Calculated properties

r2SCAN meta-GGA gives trigonal Cu2K3Cl9 (P-3m1) a number of electrons in occupied 3p states per K atom of 6.0, an occupied K 3p band center relative to the valence band maximum of -11.54 eV, a number of electrons in occupied 3d states per Cu atom of 9.2, an occupied Cu 3d band center relative to the valence band maximum of -3.22 eV, a number of electrons in occupied 3p states per Cl atom of 5.5 and an occupied Cl 3p band center relative to the valence band maximum of -1.63 eV.

r2SCAN meta-GGA gives BaPdInSi2 (I4mm) a number of electrons in occupied 5p states per Ba atom of 5.9, a normalized first moment of the occupied Ba 5p projected density of states about EF of -13.29 eV, a number of electrons in occupied 4d states per Pd atom of 9.3, a normalized first moment of the occupied Pd 4d projected density of states about EF of -3.69 eV, a number of electrons in occupied 5s states per In atom of 1.3 and a normalized first moment of the occupied In 5s projected density of states about EF of -5.36 eV.

r2SCAN+U gives orthorhombic Cu2Tm2O5 (Pna21) a number of electrons in occupied 5d states per Tm atom of 1.2, an occupied Tm 5d band center relative to the valence band maximum of -3.27 eV, a number of electrons in occupied 3d states per Cu atom of 9.2, an occupied Cu 3d band center relative to the valence band maximum of -3.47 eV, a number of electrons in occupied 2p states per O atom of 5.0 and an occupied O 2p band center relative to the valence band maximum of -2.61 eV.

r2SCAN meta-GGA predicts that hexagonal Pb3La5I (P63/mcm) has a number of electrons in occupied 6p states per Pb atom of 3.0, a normalized first moment of the occupied Pb 6p projected density of states about EF of -1.43 eV, a number of electrons in occupied 5p states per I atom of 4.9 and a normalized first moment of the occupied I 5p projected density of states about EF of -5.32 eV.

r2SCAN meta-GGA gives tetragonal ZrHf2Mg2 (I4/mmm) a number of electrons in occupied 5d states per Hf atom of 3.3, a normalized first moment of the occupied Hf 5d projected density of states about EF of -1.47 eV, a number of electrons in occupied 4d states per Zr atom of 3.1 and a normalized first moment of the occupied Zr 4d projected density of states about EF of -1.63 eV.

r2SCAN+U predicts that monoclinic Pu2Cl5 (C2/c) has a number of electrons in occupied 6d states per Pu atom of 1.2, a number of electrons in occupied 5f states per Pu atom of 5.6, an occupied Pu 5f band center relative to the valence band maximum of -1.37 eV, a number of electrons in occupied 3p states per Cl atom of 5.3 and an occupied Cl 3p band center relative to the valence band maximum of -5.10 eV.

r2SCAN+rVV10 gives Tl4Nd3TmS8 (R-3m) a number of electrons in occupied 6s states per Tl atom of 1.9, an occupied Tl 6s band center relative to the valence band maximum of -4.54 eV, a number of electrons in occupied 6p states per Tl atom of 0.9, a number of electrons in occupied 5d states per Nd atom of 1.8, a number of electrons in occupied 5d states per Tm atom of 1.8 and a number of electrons in occupied 3p states per S atom of 4.7.

r2SCAN meta-GGA predicts that tetragonal Rh5Mn3B2 (P4/mbm) has a number of electrons in occupied 3d states per Mn atom of 5.4, a normalized first moment of the occupied Mn 3d projected density of states about EF of -2.87 eV, a number of electrons in occupied 4d states per Rh atom of 8.3, a normalized first moment of the occupied Rh 4d projected density of states about EF of -2.88 eV, a number of electrons in occupied 2p states per B atom of 2.4 and a normalized first moment of the occupied B 2p projected density of states about EF of -4.75 eV.

r2SCAN meta-GGA predicts that orthorhombic Sn2In3Mg3 (Pmmm) has a number of electrons in occupied 5s states per In atom of 1.5, a normalized first moment of the occupied In 5s projected density of states about EF of -4.95 eV, a number of electrons in occupied 5p states per In atom of 2.3, a normalized first moment of the occupied In 5p projected density of states about EF of -3.51 eV, a number of electrons in occupied 5s states per Sn atom of 1.6 and a normalized first moment of the occupied Sn 5s projected density of states about EF of -6.99 eV.

r2SCAN meta-GGA gives tetragonal Sn2Ni9Mn (P4/mmm) a number of electrons in occupied 5p states per Sn atom of 3.0 and a normalized first moment of the occupied Sn 5p projected density of states about EF of -4.59 eV.

r2SCAN+rVV10 predicts that tetragonal Sr3P2 (I-42d) has a number of electrons in occupied 3p states per P atom of 4.9 and an occupied P 3p band center relative to the valence band maximum of -1.12 eV.

r2SCAN+rVV10 predicts that triclinic C15H11ClN4 (P-1) has a number of electrons in occupied 3p states per Cl atom of 5.0 and an occupied Cl 3p band center relative to the valence band maximum of -3.86 eV.

r2SCAN meta-GGA gives Au2GaSn (Pmmn) a number of electrons in occupied 5s states per Sn atom of 1.7, a normalized first moment of the occupied Sn 5s projected density of states about EF of -7.11 eV, a number of electrons in occupied 5p states per Sn atom of 2.6 and a normalized first moment of the occupied Sn 5p projected density of states about EF of -3.51 eV.

r2SCAN meta-GGA gives tetragonal AlPd5Ge (P4/mmm) a number of electrons in occupied 4d states per Pd atom of 9.3, a normalized first moment of the occupied Pd 4d projected density of states about EF of -2.84 eV, a number of electrons in occupied 3p states per Al atom of 1.9, a normalized first moment of the occupied Al 3p projected density of states about EF of -3.71 eV, a number of electrons in occupied 4s states per Ge atom of 1.4 and a normalized first moment of the occupied Ge 4s projected density of states about EF of -9.28 eV.

r2SCAN meta-GGA predicts that cubic RuVNbTa (F-43m) has a number of electrons in occupied 5d states per Ta atom of 3.9, a normalized first moment of the occupied Ta 5d projected density of states about EF of -2.46 eV, a number of electrons in occupied 4d states per Nb atom of 4.2, a normalized first moment of the occupied Nb 4d projected density of states about EF of -2.48 eV, a number of electrons in occupied 3d states per V atom of 4.0 and a normalized first moment of the occupied V 3d projected density of states about EF of -1.37 eV.

r2SCAN meta-GGA predicts that orthorhombic CuSrSi2 (Pnma) has a number of electrons in occupied 3d states per Cu atom of 9.7, a normalized first moment of the occupied Cu 3d projected density of states about EF of -3.40 eV, a number of electrons in occupied 3p states per Si atom of 3.4 and a normalized first moment of the occupied Si 3p projected density of states about EF of -3.15 eV.

r2SCAN meta-GGA gives monoclinic GaPtTi (Cm) a number of electrons in occupied 4p states per Ga atom of 2.5 and an occupied Ga 4p band center relative to the valence band maximum of -3.14 eV.

r2SCAN meta-GGA predicts that tetragonal PtCo2Zr2 (P4/mbm) has a number of electrons in occupied 4d states per Zr atom of 3.1, a normalized first moment of the occupied Zr 4d projected density of states about EF of -2.57 eV, a number of electrons in occupied 3d states per Co atom of 7.8, a normalized first moment of the occupied Co 3d projected density of states about EF of -2.16 eV, a number of electrons in occupied 5d states per Pt atom of 8.9 and a normalized first moment of the occupied Pt 5d projected density of states about EF of -3.52 eV.

r2SCAN+rVV10 gives hexagonal PbSe (P63mc) a number of electrons in occupied 6s states per Pb atom of 1.9, an occupied Pb 6s band center relative to the valence band maximum of -7.85 eV, a number of electrons in occupied 6p states per Pb atom of 1.6, a number of electrons in occupied 4p states per Se atom of 4.6 and an occupied Se 4p band center relative to the valence band maximum of -2.67 eV.

r2SCAN meta-GGA predicts that tetragonal ZnRu10Nb5B4 (P4/m) has a number of electrons in occupied 2p states per B atom of 2.4 and a normalized first moment of the occupied B 2p projected density of states about EF of -4.44 eV.

r2SCAN meta-GGA gives CuAgIn4 (I4/mcm) a number of electrons in occupied 5p states per In atom of 2.0 and a normalized first moment of the occupied In 5p projected density of states about EF of -3.50 eV.

r2SCAN meta-GGA gives orthorhombic Fe2PaB6 (Immm) a number of electrons in occupied 2p states per B atom of 2.5 and a normalized first moment of the occupied B 2p projected density of states about EF of -5.52 eV.

r2SCAN meta-GGA gives Sc4Pt5Cu (P4/mmm) a number of electrons in occupied 3d states per Sc atom of 1.8, a normalized first moment of the occupied Sc 3d projected density of states about EF of -3.07 eV, a number of electrons in occupied 5d states per Pt atom of 9.0, a normalized first moment of the occupied Pt 5d projected density of states about EF of -3.74 eV, a number of electrons in occupied 3d states per Cu atom of 9.8 and a normalized first moment of the occupied Cu 3d projected density of states about EF of -2.57 eV.

r2SCAN meta-GGA predicts that KAsP2O8 (P-3) has a number of electrons in occupied 3p states per P atom of 1.1, an occupied P 3p band center relative to the valence band maximum of -5.27 eV, a number of electrons in occupied 2p states per O atom of 4.9 and an occupied O 2p band center relative to the valence band maximum of -2.84 eV.

r2SCAN meta-GGA predicts that trigonal CuNi3Sr2Ge2 (P3m1) has a number of electrons in occupied 3d states per Ni atom of 9.0, a normalized first moment of the occupied Ni 3d projected density of states about EF of -1.81 eV, a number of electrons in occupied 3d states per Cu atom of 9.8, a normalized first moment of the occupied Cu 3d projected density of states about EF of -3.46 eV, a number of electrons in occupied 4s states per Ge atom of 1.5 and a normalized first moment of the occupied Ge 4s projected density of states about EF of -9.35 eV.

r2SCAN meta-GGA gives monoclinic Rh2PdNa2Se6 (C2/m) a number of electrons in occupied 4d states per Pd atom of 8.7, an occupied Pd 4d band center relative to the valence band maximum of -3.72 eV, a number of electrons in occupied 4d states per Rh atom of 7.9, an occupied Rh 4d band center relative to the valence band maximum of -2.24 eV, a number of electrons in occupied 4p states per Se atom of 4.5 and an occupied Se 4p band center relative to the valence band maximum of -2.92 eV.

r2SCAN+rVV10 predicts that K5Pa3Te8 (R-3m) has a number of electrons in occupied 3p states per K atom of 6.0, an occupied K 3p band center relative to the valence band maximum of -14.84 eV, a number of electrons in occupied 6d states per Pa atom of 2.4, a number of electrons in occupied 5f states per Pa atom of 1.9, an occupied Pa 5f band center relative to the valence band maximum of -0.86 eV and a number of electrons in occupied 5s states per Te atom of 1.7.

r2SCAN meta-GGA predicts that tetragonal Ga2Ru4CrSc (P4/mmm) has a number of electrons in occupied 4s states per Ga atom of 1.1, a normalized first moment of the occupied Ga 4s projected density of states about EF of -7.12 eV, a number of electrons in occupied 4p states per Ga atom of 2.2 and a normalized first moment of the occupied Ga 4p projected density of states about EF of -3.33 eV.

r2SCAN meta-GGA gives orthorhombic PtNi2Ti (Cmcm) a number of electrons in occupied 3d states per Ti atom of 2.9, a normalized first moment of the occupied Ti 3d projected density of states about EF of -2.84 eV, a number of electrons in occupied 3d states per Ni atom of 8.8, a normalized first moment of the occupied Ni 3d projected density of states about EF of -2.03 eV, a number of electrons in occupied 5d states per Pt atom of 9.0 and a normalized first moment of the occupied Pt 5d projected density of states about EF of -4.31 eV.

r2SCAN+rVV10 gives monoclinic Pt2MnTe6 (C2/m) a number of electrons in occupied 5p states per Te atom of 4.2 and a normalized first moment of the occupied Te 5p projected density of states about EF of -3.24 eV.

r2SCAN meta-GGA gives tetragonal Au2Er5Sb (I4/mcm) a number of electrons in occupied 5p states per Sb atom of 3.8 and a normalized first moment of the occupied Sb 5p projected density of states about EF of -3.10 eV.

r2SCAN meta-GGA gives tetragonal Sn2AlLa (P4/mmm) a number of electrons in occupied 5s states per Sn atom of 1.4, a normalized first moment of the occupied Sn 5s projected density of states about EF of -7.04 eV, a number of electrons in occupied 5p states per Sn atom of 2.4 and a normalized first moment of the occupied Sn 5p projected density of states about EF of -2.68 eV.